Computed values

Q: What does transition-state theory on optB88-vdW//r²SCAN+rVV10 give for the reaction O-H* + Mo(C6H6)2 → O-Mo(C6H6)(C6H6·H)* at a full inhibitor layer of acetic acid (bound by AcOH + OH* → C2H3O2* + H2O; 3.4 per nm²) on amorphous SiO2 surface bearing 4.1 OH groups per nm² (surface cell area 1.45 nm², p = 10 Pa) (remark: not checked against measurements; a structure isn't fully relaxed; one patch of a glass that a learned potential made; the product can fall back, so it assumes a further step that takes 1 s; the slab has a lower form; with estimated vibrations)?
A: The log10 of the net rate per site in s⁻¹ at 150 °C, for this reaction in the absence of competing ones is -25.7, the log10 of the net rate per site in s⁻¹ at 250 °C, for this reaction in the absence of competing ones is -23.5 and the log10 of the net rate per site in s⁻¹ at 350 °C, for this reaction in the absence of competing ones is -22.0.

Task: estimate the transition-state theory on r²SCAN+rVV10 result for the reaction MoOCl4 → MoCl4* + O* at a full inhibitor layer of butanal (bound by butanal → C4H7O* + ½ H2; 5.9 per nm²) on bare Mo(110) slab (surface cell area 1.54 nm², p = 10 Pa) (remark: not checked against measurements; a product has no bond to the surface, and might desorb; an unconfirmed saddle; each molecule is taken to wait as the bound ion; its electronic state is in doubt; the adsorbed precursor is ionized, so this holds only at about one per cell; the product can fall back, so it assumes a further step that takes 1 s; with estimated vibrations).
Answer: log10 of the net rate per site in s⁻¹ at 250 °C, for this reaction in the absence of competing ones -6.5, log10 of the net rate per site in s⁻¹ at 400 °C, for this reaction in the absence of competing ones -2.4 and log10 of the net rate per site in s⁻¹ at 550 °C, for this reaction in the absence of competing ones -2.3

Task: estimate the transition-state theory on optB88-vdW//r²SCAN+rVV10 result for the reaction O-H* + MoO2Br2 → O-MoOBr2(OH)* on amorphous Ta2O5 with 4.7 OH per nm² (1.27 nm² cell, gas at 10 Pa) (remark: r2SCAN+rVV10 missed its lab check on sticking probabilities; a higher saddle may lie on the way; includes a surface proton's move; one patch of a glass that a learned potential made; other bonds change too; the product can fall back, so it assumes a further step that takes 1 s; the slab has a lower form; with estimated vibrations).
Answer: log10 of the net rate per site in s⁻¹ at 150 °C, for this reaction in the absence of competing ones 0.4, log10 of the net rate per site in s⁻¹ at 250 °C, for this reaction in the absence of competing ones -0.8, log10 of the net rate per site in s⁻¹ at 350 °C, for this reaction in the absence of competing ones -2.9 and log10 of the net rate per site in s⁻¹ at 450 °C, for this reaction in the absence of competing ones -4.5

Task: estimate the transition-state theory on rev-vdW-DF2//r²SCAN+rVV10 result for the reaction C6H4N3* + H* → benzotriazole at a full inhibitor layer of benzotriazole (bound by benzotriazole + NH2* → C6H4N3* + NH3; 3.4 per nm²) on a-Si3N4 with 4.3 NH2/nm² and 4.3 NH/nm² (supercell area of 1.16 nm²) (remark: r2SCAN+rVV10 missed its lab check on layers' densities and losses; its edge-sharing tetrahedra may be unusually reactive; one patch of a glass that a learned potential made; the loss may only thin the layer; the products lie above the transition state; the saddle may be that of another motion; the slab has a lower form).
Answer: log10 of the net rate per site in s⁻¹ at 150 °C, for this reaction in the absence of competing ones -24.3, log10 of the net rate per site in s⁻¹ at 250 °C, for this reaction in the absence of competing ones -16.5, log10 of the net rate per site in s⁻¹ at 350 °C, for this reaction in the absence of competing ones -11.4 and log10 of the net rate per site in s⁻¹ at 450 °C, for this reaction in the absence of competing ones -7.8